Computed values

We ran rev-vdW-DF2//r²SCAN+rVV10 on the reaction Zr* + 4 F* + SiI4(g) → Zr vacancy + ZrF3I(g) + SiFI3(g) at a top Zr atom (originally bonded to 6 F) on amorphous-phase ZrF4 (A = 1.39 nm² per surface cell) (remark: r2SCAN+rVV10 missed its lab check on which materials etch; one site of one small amorphous model) and found that its overall reaction energy per atom removed is 2.26 eV. We ran HSE06-D3(BJ)//r²SCAN+rVV10 on the reaction Sc* + 3 F* + CH3SH(g) → Sc vacancy + ScF2(SCH3)(g) + HF(g) at a top Sc atom (originally bonded to 5 F) on five-coordinate site of ScF3(100) (A = 1.62 nm² per surface cell) (remark: r2SCAN+rVV10 missed its lab check on which materials etch; includes a rearrangement of the surface; the vacancy's form may be peculiar to r2SCAN+rVV10) and found that its overall reaction energy per atom removed is 6.68 eV. We ran r²SCAN+rVV10 on the reaction Sn* + 4 F* + 4 HI(g) → Sn vacancy + SnI4(g) + 4 HF(g) at a top Sn atom (originally bonded to 6 F) on SnF4(001) surface (A = 1.65 nm² per surface cell) (remark: this method missed its lab check on which materials etch) and found that its overall reaction energy per atom removed is 2.03 eV.